Computed values

With WC, we obtain for ScIrSn [F$\bar{4}$3m] a DOS near E$_{F}$ (about ±0.2 eV) of 1.155 states/eV per atom and an average electron speed at the Fermi level of 3.196 10⁵ m/s.
Calculations on SrPbSSe [R3m] with DFT (PBEsol) yield an elastic constant C$_{13}$ of 40.29 GPa, an elastic constant C$_{33}$ of 80.12 GPa, an elastic constant C$_{44}$ of 43.28 GPa, a Poisson's ratio from the Hill-averaged bulk and shear moduli of 0.264, a v$_{L}$ (polycrystal) of 3.894 km/s and a transverse acoustic velocity v$_{T}$ in polycrystalline form of 2.205 km/s.
With optB88-vdW, we obtain for Hf$_{3}$IrAl$_{3}$Si$_{2}$ [P$\bar{6}$2m] a formation energy from the elements of -0.68 eV per atom.
With PET-OMAD-S (machine-learned potential), we obtain for CaCu$_{2}$SiS$_{4}$ [I$\bar{4}$2m] an elastic constant C$_{44}$ of 24.52 GPa, a Poisson's ratio from the Hill-averaged bulk and shear moduli of 0.387, a v$_{L}$ (polycrystal) of 4.896 km/s, a transverse acoustic velocity v$_{T}$ in polycrystalline form of 2.099 km/s and a Debye characteristic temperature from elastic data of 264.8 K.
With DFT (r2SCAN), we obtain for Mg$_{2}$SeTe [I$\bar{4}$2d] an atomic volume of 29.8 A^3/atom.
Calculations on In$_{3}$Sn [Pmmn] with MS-B86bl yield a formation energy from the elements of 0.01 eV per atom.
With PET-OMat-S (machine-learned potential), we obtain for CuPt-type InAlP$_{2}$ a directionally averaged lattice thermal conductivity κ$_{L}$ at 300 K of 33.48 W/(m K), a 300 K lattice thermal conductivity (LTC) transverse to the c axis of 37.23 W/(m K), a lattice thermal conductivity κ$_{L}$ along c at 300 K of 25.99 W/(m K) and a κ$_{l}$,avg (300 K, no isotope scattering) of 33.61 W/(m K).
Calculations on RuHCl$_{6}$ [C2/m] (at 2 GPa) with v2-sregTM yield a net magnetic moment μ of 0.00 μ_B/atom.